Calculated properties

## GeC (R3m)
r2SCAN results
E$_{f}$: 0.31 eV per atom

## orthorhombic ordered W$_{0.5}$Mo$_{0.5}$N (Pmma, orthorhombic)
PET-OMat-S (machine-learned potential) results
E$_{f}$: -0.38 eV per atom

## La2Co3Ge3Si2 (Ibam)
PBE results
E$_{f}$: -0.63 eV per atom

## K3TaSb2O9 (P-3m1)
MACE-MPA-0+D3(BJ) (machine-learned potential) results
E$_{f}$: -2.17 eV per atom

## hexagonal CrSb (P6$_{3}$/mmc, hexagonal), started as wurtzite
PBE results
E$_{f}$: 0.41 eV per atom

## ScInAl2N4 (P1), P1 order with 67% unlike pairs
PET-MAD-S 1.6 (machine-learned potential) results
E$_{f}$: -1.27 eV per atom

## rhombohedral ordered In$_{0.25}$Ga$_{0.5}$Al$_{0.25}$As (R3m, rhombohedral)
MACE-MPA-0 (machine-learned potential) results
E$_{f}$: -0.34 eV per atom

## rhombohedral CdHg$_{6}$Se$_{3}$Te$_{4}$ (R3m, rhombohedral)
PBEsol results
E$_{f}$: -0.19 eV per atom